DFT results

crystal, space group, system, functional, remark, result
chalcopyrite ZnGeP2, I-42d, +0.5% biaxial strain in the (110) plane, r2SCAN, -, strain perpendicular to the (110) plane -0.253 %
Mg2ZnCdHf2O8, Imm2, -, r2SCAN+D3(BJ)-ATM, -, me* 0.36 m0
Fe2NiZnN, P4/mmm, -, PET-OMat-S (machine-learned potential), -, volume per atom 11 Å³/atom
ordered Sr0.5Ca0.5HgSn, P3m1, -, r2SCAN, without LO-TO splitting, maximum zone-center phonon frequency (no LO-TO splitting) 173 cm-1